[r2SCAN+rVV10] a rearranged form of fluorinated hexagonal La2O3(0001), with F, after adsorbing 6.7 HF per nm², 1.20 nm² cell (remark: a rebuilt layer, which a real surface needn't reach; from a provisional projection): average ICOHP per intact O–La backbond prior to modification, for raised surface O coordinated to 1 added H = -4.11 eV, post-modification average ICOHP of the intact back-bonds to La from a raised surface O coordinated to 1 added H = -2.85 eV